DFT results

Task: estimate the r2SCAN+rVV10 result for a vacuum-separated HfO2 (011) slab containing 8 cation layers and constructed from the monoclinic structure (space group P21/c) (biaxially strained by +1.5%, no adsorbates) (remark: not checked against measurements).
Answer: out-of-plane distance between metal-ion layers 1 and 2, numbered from each free surface and averaged over the two 1.197 angstrom, out-of-plane distance between metal-ion layers 2 and 3, numbered from each free surface and averaged over the two 2.289 angstrom, out-of-plane distance between metal-ion layers 3 and 4, numbered from each free surface and averaged over the two 1.431 angstrom and out-of-plane distance between metal-ion layers 4 and 5, numbered from each free surface and averaged over the two 2.179 angstrom

Q: What does r2SCAN+rVV10 give for a vacuum-separated ZrO2 (-101) slab containing 12 cation layers and constructed from the monoclinic structure (space group P21/c) (unpassivated) (remark: not checked against measurements)?
A: The out-of-plane distance between metal-ion layers 1 and 2, numbered from each free surface and averaged over the two is 1.739 angstrom, the out-of-plane distance between metal-ion layers 2 and 3, numbered from each free surface and averaged over the two is 1.863 angstrom, the out-of-plane distance between metal-ion layers 3 and 4, numbered from each free surface and averaged over the two is 2.018 angstrom, the out-of-plane distance between metal-ion layers 4 and 5, numbered from each free surface and averaged over the two is 1.947 angstrom, the out-of-plane distance between metal-ion layers 5 and 6, numbered from each free surface and averaged over the two is 1.972 angstrom and the out-of-plane distance between metal-ion layers 6 and 7, numbered from each free surface and averaged over the two is 1.984 angstrom.

Q: What does r2SCAN+rVV10 give for an antipolar o-Hf0.5Zr0.5O2 (010) film (Pbca, freestanding, 6 cation layers thick) (indexed with a = 10.0 Å, b = 5.2 Å, c = 5.1 Å, alternating Hf/Zr planes, -3% in-plane biaxial strain, unpassivated) (remark: not checked against measurements)?
A: The out-of-plane distance between metal-ion layers 1 and 2, numbered from each free surface and averaged over the two is 2.681 angstrom, the out-of-plane distance between metal-ion layers 2 and 3, numbered from each free surface and averaged over the two is 2.689 angstrom and the out-of-plane distance between metal-ion layers 3 and 4, numbered from each free surface and averaged over the two is 2.673 angstrom.